## WMoZrO8 (Cm, No. 8)
OFR2 results
remark: doubtful: it relaxed to a cell whose proportions differ from the given one's by over 8%
threshold energy for strong absorption (10 per micrometer): 3.426 eV
reflectance R at λ = 589 nm: 17.30 %
refractive index at a wavelength of 589 nm: 2.424
extinction coefficient k at 589 nm: 0.000
refractive index at a wavelength of 193 nm: 1.986
extinction coefficient k at 193 nm: 1.287

## Sn4Ge4SeSTe6 (Pm, No. 6)
GGA-PBEsol results
threshold energy for strong absorption (10 per micrometer): 0.742 eV
reflectance R at λ = 589 nm: 74.02 %
refractive index at a wavelength of 589 nm: 3.585
extinction coefficient k at 589 nm: 5.845
refractive index at a wavelength of 193 nm: 1.078
extinction coefficient k at 193 nm: 1.954

## ScNbO4 (Pnc2)
GGA-PBEsol results
threshold energy for strong absorption (10 per micrometer): 3.732 eV
reflectance R at λ = 589 nm: 19.17 %
refractive index at a wavelength of 589 nm: 2.557
extinction coefficient k at 589 nm: 0.000
refractive index at a wavelength of 193 nm: 1.828
extinction coefficient k at 193 nm: 1.608

## BaAu2SiS2Se2 (P21212)
DD-r2SCANH results
threshold energy for strong absorption (10 per micrometer): 3.585 eV
reflectance R at λ = 589 nm: 19.67 %
refractive index at a wavelength of 589 nm: 2.594
extinction coefficient k at 589 nm: 0.002
refractive index at a wavelength of 193 nm: 2.348
extinction coefficient k at 193 nm: 1.700

## Na15Rb2CsAs6 (P31m, No. 157)
TASK results
threshold energy for strong absorption (10 per micrometer): 2.793 eV
reflectance R at λ = 589 nm: 17.55 %
refractive index at a wavelength of 589 nm: 2.429
extinction coefficient k at 589 nm: 0.163
refractive index at a wavelength of 193 nm: 1.579
extinction coefficient k at 193 nm: 1.385

## SnGe4C2Si (I-4)
r²SCAN results
threshold energy for strong absorption (10 per micrometer): 1.840 eV
reflectance R at λ = 589 nm: 43.79 %
refractive index at a wavelength of 589 nm: 4.713
extinction coefficient k at 589 nm: 0.950
refractive index at a wavelength of 193 nm: 1.541
extinction coefficient k at 193 nm: 2.776

## Al2TaNbO8 (P2)
r²SCAN results
threshold energy for strong absorption (10 per micrometer): 4.246 eV
reflectance R at λ = 589 nm: 14.68 %
refractive index at a wavelength of 589 nm: 2.242
extinction coefficient k at 589 nm: 0.000
refractive index at a wavelength of 193 nm: 1.938
extinction coefficient k at 193 nm: 1.223

## sodium thioarsenate (Pmn2_1, No. 31)
GGA-PBEsol results
threshold energy for strong absorption (10 per micrometer): 2.820 eV
reflectance R at λ = 589 nm: 15.06 %
refractive index at a wavelength of 589 nm: 2.269
extinction coefficient k at 589 nm: 0.000
extinction coefficient k at 193 nm: 1.838

## Sr2Sc2Ag2TeSe5 (Cm)
GGA-PBEsol results
threshold energy for strong absorption (10 per micrometer): 1.830 eV
reflectance R at λ = 589 nm: 37.02 %
refractive index at a wavelength of 589 nm: 3.859
extinction coefficient k at 589 nm: 0.948
refractive index at a wavelength of 193 nm: 1.880
extinction coefficient k at 193 nm: 1.956

## AlKS2 (C2/c, No. 15)
HSE results
threshold energy for strong absorption (10 per micrometer): 5.606 eV
reflectance R at λ = 589 nm: 9.569 %
refractive index at a wavelength of 589 nm: 1.896
extinction coefficient k at 589 nm: 0.000
refractive index at a wavelength of 193 nm: 2.728
extinction coefficient k at 193 nm: 0.595

## Ta2FeInO8 (Cm, No. 8)
r²SCAN results
threshold energy for strong absorption (10 per micrometer): 2.805 eV
refractive index at a wavelength of 193 nm: 2.169

## Bi2OS2 (P4/nmm, No. 129)
HSE06+D3(BJ) results
threshold energy for strong absorption (10 per micrometer): 1.874 eV
reflectance R at λ = 589 nm: 43.32 %
refractive index at a wavelength of 589 nm: 4.623
extinction coefficient k at 589 nm: 1.004
refractive index at a wavelength of 193 nm: 1.482
extinction coefficient k at 193 nm: 2.496

## TeSe2O6 (P2_1/c, No. 14)
GGA-PBEsol results
threshold energy for strong absorption (10 per micrometer): 2.423 eV
reflectance R at λ = 589 nm: 24.09 %
refractive index at a wavelength of 589 nm: 2.920
extinction coefficient k at 589 nm: 0.149
refractive index at a wavelength of 193 nm: 1.748
extinction coefficient k at 193 nm: 1.378

## Al8GaInAs4Sb6 (Pm, No. 6)
M05-2X results
threshold energy for strong absorption (10 per micrometer): 4.334 eV
reflectance R at λ = 589 nm: 22.21 %
refractive index at a wavelength of 589 nm: 2.783
extinction coefficient k at 589 nm: 0.000
refractive index at a wavelength of 193 nm: 3.878
extinction coefficient k at 193 nm: 3.161

## LiCuAg2Cl4 (I-42m)
r²SCAN results
threshold energy for strong absorption (10 per micrometer): 4.582 eV
reflectance R at λ = 589 nm: 10.49 %
refractive index at a wavelength of 589 nm: 1.952
extinction coefficient k at 589 nm: 0.095
refractive index at a wavelength of 193 nm: 2.241
extinction coefficient k at 193 nm: 0.497

## ZrZnAgCuSe4 (C2, No. 5)
HSE results
threshold energy for strong absorption (10 per micrometer): 2.692 eV
reflectance R at λ = 589 nm: 28.75 %
refractive index at a wavelength of 589 nm: 3.312
extinction coefficient k at 589 nm: 0.027
refractive index at a wavelength of 193 nm: 2.020
extinction coefficient k at 193 nm: 1.691

## Ca4Rb2KCsAs4 (I4mm, No. 107)
HSE results
threshold energy for strong absorption (10 per micrometer): 2.860 eV
reflectance R at λ = 589 nm: 20.67 %
refractive index at a wavelength of 589 nm: 2.667
extinction coefficient k at 589 nm: 0.001
refractive index at a wavelength of 193 nm: 1.029
extinction coefficient k at 193 nm: 1.317

## CsTlCdTiO4 (I-4)
r2SCAN50+SOC results
threshold energy for strong absorption (10 per micrometer): 6.918 eV
reflectance R at λ = 589 nm: 8.605 %
refractive index at a wavelength of 589 nm: 1.830
extinction coefficient k at 589 nm: 0.000
refractive index at a wavelength of 193 nm: 2.253
extinction coefficient k at 193 nm: 0.000

## Mg4Se3O (Pm-3m, No. 221)
r²SCAN results
threshold energy for strong absorption (10 per micrometer): 3.872 eV
reflectance R at λ = 589 nm: 17.96 %
refractive index at a wavelength of 589 nm: 2.471
extinction coefficient k at 589 nm: 0.015
refractive index at a wavelength of 193 nm: 3.108
extinction coefficient k at 193 nm: 1.976

## Lu2SrF8 (C2/m, No. 12)
r²SCAN results
threshold energy for strong absorption (10 per micrometer): 8.521 eV
reflectance R at λ = 589 nm: 5.020 %
refractive index at a wavelength of 589 nm: 1.577
extinction coefficient k at 589 nm: 0.000
refractive index at a wavelength of 193 nm: 1.712
extinction coefficient k at 193 nm: 0.000

## Mg4CdBeS3Te3 (Cm)
HSE results
threshold energy for strong absorption (10 per micrometer): 4.199 eV
reflectance R at λ = 589 nm: 16.50 %
refractive index at a wavelength of 589 nm: 2.368
extinction coefficient k at 589 nm: 0.000
refractive index at a wavelength of 193 nm: 2.429
extinction coefficient k at 193 nm: 1.917

## scandium pyrogermanate (Fd-3m, No. 227)
r²SCAN results
threshold energy for strong absorption (10 per micrometer): 5.170 eV
reflectance R at λ = 589 nm: 12.98 %
refractive index at a wavelength of 589 nm: 2.126
extinction coefficient k at 589 nm: 0.000
refractive index at a wavelength of 193 nm: 2.406
extinction coefficient k at 193 nm: 1.097
observed: Sc2Ge2O7 (C2/m): refractive index 1.847

## HgCd2S3 (Imm2, No. 44)
HSE12 results
threshold energy for strong absorption (10 per micrometer): 3.073 eV
extinction coefficient k at 589 nm: 0.285
refractive index at a wavelength of 193 nm: 2.570
extinction coefficient k at 193 nm: 0.929

## SnCu4Be2GeS8 (C2, No. 5)
HSE results
threshold energy for strong absorption (10 per micrometer): 2.624 eV
reflectance R at λ = 589 nm: 25.57 %
refractive index at a wavelength of 589 nm: 3.045
extinction coefficient k at 589 nm: 0.028
refractive index at a wavelength of 193 nm: 2.415
extinction coefficient k at 193 nm: 1.615